Computed values

Q: What does DFT-HSE06 give for a vacant Ga site (Va_Ga) in β-Ga2O3 (charge -2, spin 1/2, on the Ga site with 4 O at a mean 1.84 Å, about Cs symmetry, nucleus: Ga with 4 O at 1.83 to 1.87 Å, 4.29 Å from the atom with the most spin) (remark: the state is in doubt)?
A: The ⁶⁹Ga quadrupolar coupling constant CQ is 15.4 MHz, the asymmetry of the EFG tensor is 0.46 and the spin-up minus spin-down electron count in the atom's Voronoi cell is 0.000 electrons.

Q: What does DFT-HSE06 give for a Ge atom occupying a N lattice site (Ge_N) in GaN (gallium nitride) (charge +1, spin 1, about C3v symmetry, nucleus: Ga with 4 N at 1.94 to 1.96 Å, 3.75 Å from the atom with the most spin, mean of 3 alike)?
A: The ⁶⁹Ga quadrupolar coupling constant CQ is -4.04 MHz, the asymmetry of the EFG tensor is 0.46, the spin-up minus spin-down electron count in the atom's Voronoi cell is -0.002 electrons, the PAW-sphere s spin population of the atom is -0.001 electrons and the l = 1 component of the spin population in the atom's PAW sphere is -0.002 electrons.